DFT results

compound & symmetry & functional & result \\
\hline
zircon-type LuAsO₄ & - & r2SCAN & first moment of the normalized lutetium partial phonon density of states 137 cm⁻¹; first moment of the normalized arsenic partial phonon density of states 344 cm⁻¹; first moment of the normalized oxygen partial phonon density of states 468 cm⁻¹ \\
BaBAsO₅ & P3₁21 & r2SCAN & first moment of the normalized barium partial phonon density of states 100 cm⁻¹; first moment of the normalized boron partial phonon density of states 799 cm⁻¹; first moment of the normalized arsenic partial phonon density of states 333 cm⁻¹; first moment of the normalized oxygen partial phonon density of states 487 cm⁻¹ \\
MgZnGeO₄ & P4₁22 & r2SCAN & first moment of the normalized magnesium partial phonon density of states 359 cm⁻¹; first moment of the normalized zinc partial phonon density of states 190 cm⁻¹; first moment of the normalized germanium partial phonon density of states 285 cm⁻¹; first moment of the normalized oxygen partial phonon density of states 495 cm⁻¹ \\
CsInP₂O₇ & P2₁/c & r2SCAN & first moment of the normalized cesium partial phonon density of states 65 cm⁻¹; first moment of the normalized indium partial phonon density of states 176 cm⁻¹; first moment of the normalized phosphorus partial phonon density of states 645 cm⁻¹; first moment of the normalized oxygen partial phonon density of states 508 cm⁻¹ \\
K2SiP2 & Ibam & r²SCAN+rVV10 & first moment of the normalized potassium partial phonon density of states 112 cm⁻¹; first moment of the normalized silicon partial phonon density of states 345 cm⁻¹; first moment of the normalized phosphorus partial phonon density of states 245 cm⁻¹ \\
Sr₃Rh₂O₆ & R3̄c & r2SCAN & first moment of the normalized strontium partial phonon density of states 144 cm⁻¹; first moment of the normalized rhodium partial phonon density of states 222 cm⁻¹; first moment of the normalized oxygen partial phonon density of states 395 cm⁻¹ \\
LiP₅ & Pna2₁ & r2SCAN & first moment of the normalized lithium partial phonon density of states 232 cm⁻¹; first moment of the normalized phosphorus partial phonon density of states 293 cm⁻¹ \\
BaCuO₂ & Cmcm & r2SCAN & first moment of the normalized barium partial phonon density of states 106 cm⁻¹; first moment of the normalized copper partial phonon density of states 218 cm⁻¹; first moment of the normalized oxygen partial phonon density of states 348 cm⁻¹ \\
Sr2BN2I & P21/m & r2SCAN & first moment of the normalized strontium partial phonon density of states 122 cm⁻¹; first moment of the normalized boron partial phonon density of states 763 cm⁻¹; first moment of the normalized nitrogen partial phonon density of states 511 cm⁻¹; first moment of the normalized iodine partial phonon density of states 64 cm⁻¹ \\
C₂H₆KN₄O₄P & Fdd2 & r²SCAN+rVV10 & first moment of the normalized potassium partial phonon density of states 108 cm⁻¹; first moment of the normalized carbon partial phonon density of states 1000 cm⁻¹; first moment of the normalized phosphorus partial phonon density of states 612 cm⁻¹; first moment of the normalized oxygen partial phonon density of states 489 cm⁻¹; first moment of the normalized nitrogen partial phonon density of states 693 cm⁻¹; first moment of the normalized hydrogen partial phonon density of states 1734 cm⁻¹ \\
Sr₂FeAl₃O₈ & P2₁ & r²SCAN+U & first moment of the normalized strontium partial phonon density of states 126 cm⁻¹; first moment of the normalized iron partial phonon density of states 287 cm⁻¹; first moment of the normalized aluminum partial phonon density of states 483 cm⁻¹; first moment of the normalized oxygen partial phonon density of states 454 cm⁻¹ \\
Ca₄Bi₂Te & I4̄2d & r²SCAN+rVV10 & first moment of the normalized calcium partial phonon density of states 151 cm⁻¹; first moment of the normalized bismuth partial phonon density of states 74 cm⁻¹; first moment of the normalized tellurium partial phonon density of states 84 cm⁻¹ \\